We ran r2SCAN+rVV10, harmonic on Hf4Be2GeSiTe2 (space group No. 25) and found that its lowest phonon among the waves that double the cell (negative if imaginary) by r2SCAN is 12 cm⁻¹, its highest phonon at Γ without the LO shift by r2SCAN is 621 cm⁻¹, its lowest optical phonon at Γ (negative if imaginary) by r2SCAN is 41 cm⁻¹, its mean phonon frequency by r2SCAN is 235 cm⁻¹, its zero-point energy by r2SCAN is 43.7 meV per atom and its ratio of the lowest phonon gap's upper edge to its lower (1 if there is no gap) by r2SCAN is 1.29.